Q: What does r²SCAN with HSE06 band edges + a polaron self-interaction correction give for the Sn<sub>Ta</sub> defect in ferroelectric lithium metatantalate (remark: the host's gap is unsure; the carriers probably lie mostly on the host's atoms; this method missed its lab check)?
A: The transition level ε(-/0) measured from the VBM is 1.20 eV and the transition level ε(-/0) measured down from the CBM is 4.24 eV.

Q: What does ωB97M-V//ωB97X-D3(BJ) give for gaseous Ta(NEt2)3 (name: tris(diethylamido)tantalum) (remark: not checked against measurements)?
A: The IE_v is 4.91 eV and the adiabatic ionisation potential (AIP) is 4.70 eV.

Q: What does rev-vdW-DF2 give for the sublimation 1/2 In2(dmae)2(Me)4(s) → InC6H16NO(g) (molecular crystal, space group Pccn, 4 formula units per primitive cell) (remark: this method missed its lab check on differences between like compounds; this functional's sublimation energies depend on the pseudopotentials)?
A: The ΔE<sub>sub</sub> (static, no vibrations) is 129.0 kJ mol⁻¹ and the latent heat of sublimation at 298 K, estimated by subtracting 2RT from the static energy is 124.1 kJ mol⁻¹.

Task: estimate the harmonic transition-state theory on optB88-vdW//rev-vdW-DF2 result for the dissociation of adsorbed HCl into adsorbed Cl and H on Mo(321) (remark: the same calculation in rev-vdW-DF2 missed its lab check on barriers; no saddle, as the path falls straight to the products).
Answer: log10(k<sub>f</sub>/s⁻¹) at 200 °C 12.6, log10(k<sub>f</sub>/s⁻¹) at 300 °C 12.6, log10(k<sub>f</sub>/s⁻¹) at 400 °C 12.6, log10(k<sub>rev</sub>/s⁻¹) at 300 °C, per site at unit coverages -11.3 and log10 of the reactive uptake coefficient per gas-surface collision at T = 300 °C 0.0

Q: What does transition-state theory on r²SCAN+rVV10 (no better than guessing on published processes) give for the initial uptake of MoCl5 after the inhibitor benzaldehyde (100 Pa; a full layer wherever it stays) on clean Mo(110) vs. amorphous SiO<sub>2</sub> with 4.1 OH/nm² (partial pressure of the precursor: 10 Pa) (remark: this method missed its lab check on sticking probabilities; first steps on ideal surfaces, not a film's selectivity; one patch of a glass that a learned potential made; the slab has a lower form; this approach missed its lab check on selectivity; uptake on Mo(110) may be too high; uptake on SiO2 may be too low)?
A: The base-10 logarithm of the uptake rate on Mo(110) relative to SiO<sub>2</sub> at 250 °C is 1.0, the base-10 logarithm of the uptake rate on Mo(110) relative to SiO<sub>2</sub> at 400 °C is 1.8 and the base-10 logarithm of the uptake rate on Mo(110) relative to SiO<sub>2</sub> at 550 °C is 2.2.

Task: estimate the r²SCAN+rVV10//rev-vdW-DF2 result for the loss of one H atom from adsorbed CHCHCO to the Ni(111) surface, leaving CCHCO* and H* (remark: the same calculation in rev-vdW-DF2 missed its lab check).
Answer: intrinsic activation energy of the surface step, from the adsorbed reactant 0.71 eV

Q: What does HSE06-D3//r²SCAN+rVV10 give for hexafluorobutadiene adsorbed on bare InP(110) (molecular adsorption, coverage 0.68 nm⁻²) (remark: the same calculation in r2SCAN+rVV10 missed its lab check)?
A: The energy of adsorption, negative when adsorption is favorable is -1.15 eV.

Task: estimate the harmonic transition-state theory on r²SCAN+rVV10//rev-vdW-DF2 result for the reaction cyclo[C(CH3)CH2CH2CHCH]* → MeCpH* + H* on Ir(111) (MeCpH: 1-methylcyclopentadiene) (remark: the same calculation in rev-vdW-DF2 missed its lab check on barriers).
Answer: log10(k<sub>f</sub>/s⁻¹) at 200 °C 11.4, log10(k<sub>f</sub>/s⁻¹) at 300 °C 11.6, log10(k<sub>f</sub>/s⁻¹) at 400 °C 11.8 and log10(k<sub>rev</sub>/s⁻¹) at 300 °C, per site at unit coverages 5.5